Simulation summary

tetragonal Nd2BiO2 [#139] / DFT-PBEsol / G: 34 GPa / Young's modulus of elasticity: 89 GPa